First-principles data

r²SCAN run on Y8SiP3Se4 (space group R-3m) finished: interband ε2 (3 eV) = 6.9, interband ε2 (5 eV) = 7.3
r²SCAN run on SrSc2Ni3 (space group P4/mmm) finished: interband ε2 (3 eV) = 9.6, interband ε2 (5 eV) = 7.7
r²SCAN run on Sc6PtSb2 (space group P-62m) finished: interband ε2 (3 eV) = 11, interband ε2 (5 eV) = 8.4
r²SCAN run on Ti2VMo5 (space group I4/mmm) finished: interband ε2 (3 eV) = 20, interband ε2 (5 eV) = 14
r²SCAN run on MgTi (space group P4/nmm) finished: interband ε2 (0.5 eV) = 30, interband ε2 (0.75 eV) = 44, interband ε2 (1 eV) = 48, interband ε2 (1.25 eV) = 40, interband ε2 (1.5 eV) = 38, interband ε2 (2 eV) = 33
r²SCAN run on TiRhPtIn (space group I-4m2) finished: interband ε2 (3 eV) = 26, interband ε2 (5 eV) = 7.8
r²SCAN run on CoRh2Ga3 (space group P4/mmm) finished: interband ε2 (0.5 eV) = 35, interband ε2 (0.75 eV) = 31, interband ε2 (1 eV) = 27, interband ε2 (1.25 eV) = 23, interband ε2 (1.5 eV) = 20, interband ε2 (2 eV) = 16
r²SCAN run on Nb2Rh5Si (space group Pbam) finished: interband ε2 (0.5 eV) = 41, interband ε2 (0.75 eV) = 36, interband ε2 (1 eV) = 32, interband ε2 (1.25 eV) = 32, interband ε2 (1.5 eV) = 30, interband ε2 (2 eV) = 29